DFT results

| formula | space group | case | functional | remark | result |
|---|---|---|---|---|---|
| Si(100)-(2×1), with one H on each dimer atom | - | gain peak (mostly the rock of CH3 bonded to N; the higher in wavenumber of 2 such) in the infrared difference spectrum (after less before, reacting groups only, field normal to the surface, 20 cm-1 line width) of the step Si-H* + HfCp(NMe2)3 → Si-Hf(C5H5)(NMe2)2* + HNMe2, 1.2 nm² cell | r²SCAN+rVV10 | not checked against measurements; the product may have lower forms | increase in infrared intensity per cell (equivalent single line of the same height) 4.3 km/mol |
| Ta(110) (clean surface) | - | ordered monolayer of the carboxylic acid C19H38O2 (R-COOH → RCOO* + ½ H2, R = octadecyl), grafting density 5.21 molecules/nm², 2 per simulation cell | r²SCAN+rVV10 on rev-vdW-DF2 geometries | this kind of calculation missed its lab check; such changes were mostly too negative; a carboxylate has bent over, and binds through its carbon too | change in work function after coating (Δφ) -1.54 eV |
| CH2CCHNH2 on Al/Cu-terminated θ-CuAl2(101) | - | - | detailed balance with unit sticking on rev-vdW-DF2 | this method missed its lab check on binding energies | log10 of the desorption rate constant in s⁻¹ at 200 °C -3.6; log10 of the desorption rate constant in s⁻¹ at 300 °C 0.3; log10 of the desorption rate constant in s⁻¹ at 400 °C 3.0 |
| Si(001)–SiO2 interface model 3 | - | Si atom (bonded to 3 Si at 2.32 to 2.36 Å; 2.1 Å from the defect's centre; 4.6 Å into the Si from the interface) at a Si vacancy (charge -2; 3.4 Å into the Si from the interface) in a stack | r²SCAN ΔSCF on HSE06 geometries | atoms' shifts narrowly missed their lab check; one small model of the interface; the frozen core made Si's shifts 12% too large in test molecules; not converged with the cell's size | XPS binding-energy shift of Si 2p from the same atom's defect-free value -1.21 eV |
| wurtzite OZn | P6_3mc | phosphorus at the oxygen position, total magnetic moment 0 μB for q = +1 and 1 μB for q = 0 | DD-r²SCAN | one charge is never the lowest (negative U); a lower electronic state was found; one vibration describes it poorly; such barriers missed their lab check, and real ones can be far lower | hole capture barrier Eb (classical, CCD, initial charge state q = 0) 0.10 eV |
| 4H-CSi | - | hydrogen in an interstitial position complexed with a silicon-on-carbon antisite defect, hexagonal C site, spin moment 1 μB in charge state 0 and 0 μB in charge state -1, metastable in charge state -1 | r2SCAN meta-GGA | one charge is never the lowest (negative U); such values missed their lab check | emission bandwidth at 0 K for hole capture by a center of charge -1 0.45 eV |
| a regular Si-Si bond with added H near the interface of SiO2 on Si0.75Ge0.25(001) strained to Si | - | 1.6 Å into the Si0.75Ge0.25 from interface 1 | HSE06 hybrid DFT | one site in one model; shallow levels aren't counted; its depth differs with its charge | stable charge state q at EF = EV (Si0.75Ge0.25) 1 e; stable charge state at the CBM of Si0.75Ge0.25 -1 e |
| surface reaction Hf(NH3)I_ads → Hf(NH2)I_ads + H_ads on HfN(100), Hf/N termination | - | - | rev-vdW-DF2 | this method puts whole depositions too far uphill | reaction energy with each species adsorbed separately -1.76 eV |
| adsorbed O atom on TaSi2(10-12) with Si termination | - | 9.8 O/nm² adlayer (10 per cell), weakest-bound atom in its most stable position, in the presence of the other adatoms | rev-vdW-DF2 | metastable, as a structure with one of the layer's atoms under the surface lies lower | largest atomic displacement in the host lattice caused by all the cell's oxygen atoms together 1.07 Å; total host strain energy E_strain from all O atoms in the cell 5.43 eV |
| Au(111) (clean surface) | - | ordered monolayer of the sulfonic acid C8H18O3S (R-SO3H → RSO3* + ½ H2, R = octyl), grafting density 4.58 molecules/nm², 1 per simulation cell | r²SCAN+rVV10 on rev-vdW-DF2 geometries | this kind of calculation missed its lab check; such changes were mostly too negative; without the herringbone reconstruction | change in work function after coating (Δφ) -1.36 eV |
| Dy/F co-substituted anatase TiO2 with 1 Dy on the Ti sublattice and 1 F on the O sublattice per 16 f.u. | - | lowest-energy config. found, stress σ = 0 | DFT-LDA | the same calculation in r2SCAN+rVV10 missed its lab check; the rutile cell can't hold a distortion that may lower it; these methods wrongly put other TiO2 phases below rutile | relative phase energy E − E(rutile) -37.5 meV per formula unit |
| Al3InP4 | P-43m | carbon in an interstitial position, ordered alloy | r²SCAN with HSE06 band edges | a lower state may be missing; a charge may not be stable | zero-phonon line (ZPL) for hole capture at q = 0 1.43 eV; relaxation energy for hole capture in charge state 0 0.17 eV; mean phonon energy of the q → q + 1 hole-capture transition with q = 0 47 meV; lower bound on the electron–phonon coupling strength (Huang–Rhys S) for hole capture at defect charge 0 3.6; crossing-point barrier for nonradiative multiphonon hole capture by the center in charge state 0 2.38 eV; emission bandwidth at room temperature for hole capture by a center of charge 0 0.25 eV |
| Al | Fm-3m | random substitution of aluminum by ruthenium, c = 12.0/100 per lattice site | DFT (PBEsol) | - | smallest nearest-neighbour separation between ruthenium atoms 2.90 Å; shortest Ru–Al distance 2.49 Å; smallest nearest-neighbour separation between aluminum atoms 2.54 Å |
| Ag monomer at an A step (square microfacet) on Hf(0001) | - | - | r²SCAN+rVV10 | the slab's magnetism may be an artefact | ΔE(terrace → step foot) -0.452 eV |
| a-Zr2Al2O7 | - | one Ne atom | r²SCAN on r²SCAN+rVV10 geometries | not checked against measurements; a learned potential made the glass; in some cells counted from a lower form of the glass | energy barrier for permeation from the gas phase to the highest saddle point on the most favourable path through the glass, median across 5 simulation cells 2.98 eV; migration barrier from the lowest-energy site to the highest saddle point on the most favorable path through the glass, median across 5 simulation cells 2.46 eV |
| reaction Ru(Me-amd)2(CO)2* → Ru(Me-amd)(CO)2* + Me-amd* on Ru(0001) precovered with 5.0 O per nm² | - | 1.59 nm² cell, Me-amd: N,N'-dimethylacetamidinate | rev-vdW-DF2 | this method missed its lab check on clean surfaces' barriers; the clean surface was searched harder than the layer | transition-state energy relative to that on the clean surface, both referenced to the gas phase 1.05 eV |
| α-Ga2O3 (R-3c) with Zr on 6.25% of the Ga sites (2.6×10²¹ cm⁻³) | - | periodic array of neutral dopants, at the undoped r2SCAN lattice | r2SCAN meta-GGA | not checked against measurements | SOC-induced change in EF − E_CBM (undoped host, rigid-band approximation, same electron concentration) 0.000 eV |
| amorphous In-Ga-Zn-O (In:Ga:Zn = 2:1:2) | - | In atom (neighbours O at 2.06, 2.08, 2.10, 2.15 and 2.26 Å; nearest metal Zn at 3.05 Å; 2.67 Å from the defect) at interstitial H (charge +1; as a hydroxyl; nearest metals Zn at 2.5 Å, In at 2.6 Å, In at 2.7 Å, Zn at 2.9 Å and In at 3.1 Å) | r2SCAN meta-GGA | such values missed their lab check, which had only other elements; a learned potential made the glass | ¹¹⁵In quadrupole coupling C_Q (eQV_zz/h) 186 MHz; electric-field-gradient (EFG) asymmetry η 0.78 |
| amorphous In-Ga oxide (In:Ga = 3:1) | - | O atom (neighbours In at 2.06 Å (which has 5 O), In at 2.14 Å (5 O), In at 2.36 Å (6 O), In at 2.42 Å (6 O); 3.62 Å from the defect) at an O vacancy (charge +2; the missing O was bonded to 4 In; nearest metals In at 2.1 Å, In at 2.2 Å, In at 2.4 Å, In at 2.6 Å and In at 3.5 Å) | HSE06 on r²SCAN geometries | such values missed their lab check; a learned potential made the glass; the structure isn't a minimum in HSE06 | C_Q (e²qQ/h) of ¹⁷O -2.85 MHz; electric-field-gradient (EFG) asymmetry η 0.67 |
| bare InAs(110) | - | etch step *InF2 + F2(g) → *InF2-F + F (on 1 As and 1 In) (F2 splitting its F-F bond; once the site has reacted with 2 F2), 1.57 nm² cell | r²SCAN+rVV10 | not checked against measurements; a lower path may exist; no saddle was found; the barrier from the intact adsorbed state is unknown | activation barrier from the start of the path 0.00 eV |
| amorphous In-Zn mixed oxide with a molar In-to-Zn ratio of 2:1 | - | O atom (bonded to 4 In; to 3 In and 1 Zn without the defect; 2.08 Å from the defect) at an O vacancy holding one H (charge +1; as H on metal; the missing O was bonded to 3 In; nearest metals In at 2.1 Å, In at 2.2 Å, In at 2.5 Å, Zn at 3.1 Å and Zn at 3.1 Å) | HSE06 on r²SCAN geometries | such values missed their lab check; a learned potential made the glass | C_Q (e²qQ/h) of ¹⁷O 3.51 MHz |
| O vacancy with 2 added H atoms near the amorphous HfO2/amorphous SiO2 interface | - | 2.7 angstroms inside the HfO2 (amorphous) from interface 1 | HSE06 hybrid DFT | one site in one model; this method missed its lab check | trap energy ET − EV for the +2/0 transition, with respect to the a-HfO2 valence band 3.70 eV |
| 1H-MoS2 monolayer (free-standing) with one upper-face S replaced by O, plus one H atom | - | final site for approach from above | HSE06-D3(BJ) on r²SCAN+rVV10 geometries | - | total magnetic moment μ_tot (spin contribution) 1 μB; size of the largest atomic magnetic moment antiparallel to the main moment, integrated over its PAW sphere 0.11 μB; μ_max (PAW sphere) 0.47 μB; calculated E_gap(Γ) for a sheet supercell of 81 atoms 0.48 eV |
| the reaction MoO2I2* → MoOI2* + O* on Mo(321) precovered with 7.2 CH3 per nm² | - | 1.11 nm² cell | harmonic transition-state theory on rev-vdW-DF2 | this method missed its lab check on clean surfaces' barriers; the layer rearranges into a higher form than its reference, and a lower one may exist; the saddle has no imaginary mode on a rigid slab; the search may have missed a lower arrangement of the layer; may be too fast, as any rise to the separated fragments isn't counted | log10 of the forward rate constant in s⁻¹ at 200 °C 7.0; log10 of the forward rate constant in s⁻¹ at 300 °C 7.9; log10 of the forward rate constant in s⁻¹ at 400 °C 8.6 |
| monoclinic HfO2 | P2_1/c | sulfur at the oxygen position complexed with barium at the hafnium position, +2 charge state, on the oxygen site with 3 hafnium neighbors between 2.04 and 2.14 Å | r2SCAN meta-GGA | such values missed their lab check, which had only other elements | initial-state shift in Hf 4f core-electron binding energy (ΔCEBE) from its perfect-crystal value, for a single atom 2.6 Å from the defect center 0.62 eV; initial-state shift in Hf 4f core-electron binding energy (ΔCEBE) from its perfect-crystal value, for a single atom 3.3 Å from the defect center 0.40 eV; initial-state shift in Hf 4f core-electron binding energy (ΔCEBE) from its perfect-crystal value, for a single atom 3.6 Å from the defect center 0.32 eV; initial-state shift in Hf 4f core-electron binding energy (ΔCEBE) from its perfect-crystal value, for a single atom 3.7 Å from the defect center 0.67 eV |
| clean MgO(100) surface | - | ordered monolayer of the phosphonic acid C6H7O3P (R-PO(OH)2 → RPO3H* + H*, R = phenyl, H* on a surface anion), grafting density 3.25 molecules/nm², 2 per simulation cell | BEEF-vdW on rev-vdW-DF2 geometries | this kind of calculation missed its lab check; such changes were mostly too negative | work function shift ΔΦ on coating (vacuum-level step, excluding band bending) 0.44 eV |
| wurtzite AlN | P63mc | Ge on Al's site next to interstitial H, charge +1, spin 1/2, about Cs symmetry, nucleus: Ge with 4 N at 1.87 Å, part of the defect, 2.52 Å from the atom with the most spin | r²SCAN on HSE06 geometries | this charge is never the stable one | nuclear quadrupole coupling constant CQ of ⁷³Ge -3.68 MHz; atomic spin population (Voronoi partitioning) 0.001 electrons |
| sapphire (Al2O3) | - | zirconium at the aluminum position complexed with silicon at the aluminum position, charge +1, spin 1/2, about C1 symmetry, nucleus: Zr with 6 O at 1.99 to 2.19 Å, part of the defect and with the most spin | PBEsol on HSE06 geometries | hardly checked against measurements for such a metal; this charge is never the stable one; the orbital term is left out, and may be large; the isotropic part lacks core polarization | axial hyperfine parameter b of ⁹¹Zr (defined by A∥ = a + 2b) 26.6 MHz |
| amorphous InGaZnO4 | - | O atom (of those within 4 Å) whose 1s level changes most at an O vacancy (charge +2) | r²SCAN with half a core hole | such values missed their lab check; a learned potential made the glass; some sites include a lasting rearrangement of the glass | O K-edge onset for O bonded to 1 In + 1 Ga + 2 Zn (σ = 0.25 Mb, 1 eV broadening, calibrated to expt. ZnO peak, avg. of 11 sites) 532.09 eV; mean O K-edge centroid energy for 71 sites (528–548 eV window, 1 eV broadening, calibrated against the experimental ZnO peak) 538.68 eV; lowest O K-edge XAS centroid among 71 sites (528–548 eV window, 1 eV broadening, aligned to the experimental peak of ZnO) 538.05 eV; O K-edge absorption centroid (528–548 eV, 1 eV broadening, calibrated to the measured ZnO peak, maximum over 71 sites) 539.49 eV; 1σ(E_centroid) for O K-edge XAS over 71 sites 0.31 eV |
| O out-diffusion at the Al/Ru-terminated RuAl(110) surface | - | oxygen overlayer of 10.5 atoms/nm² (8 per cell), most loosely bound atom migrating from its most stable interstitial site in the top 2.15 Å to its most stable adsorption site, others left adsorbed | RPBE on rescaled rev-vdW-DF2 geometries | not checked against measurements; the saddle leads to a state with another adatom moved | overall ΔE‡ (no ZPE correction) 0.34 eV |
| amorphous Ga-Zn mixed oxide with a molar Ga-to-Zn ratio of 1:1 | - | Zn atom (bonded to 4 O; 3.55 Å from the defect) at interstitial H (charge +1; as a hydroxyl; nearest metals Zn at 2.3 Å, Zn at 2.3 Å, Ga at 2.4 Å, Zn at 2.5 Å and Ga at 3.0 Å) | LAK on r²SCAN geometries | such values missed their lab check; a learned potential made the glass | ⁶⁷Zn C_Q 39.7 MHz |
| InF3 (01-12) surface | - | reaction In* + 3 F* + 2 CH3SH(g) → In vacancy + InF(SCH3)2(g) + 2 HF(g) at a top In atom (originally bonded to 6 F), simulation cell with a 1.17 nm² cross-section parallel to the surface | RPBE//r²SCAN+rVV10 | r2SCAN+rVV10 missed its lab check on which materials etch | overall reaction energy per removed atom 2.63 eV |